Simulation summary

According to PET-OMat-S (machine-learned potential), MoHfAs (10-10) [P-62m] (film 6.1 angstroms in thickness) has a surface energy γ of 1.83 J/m².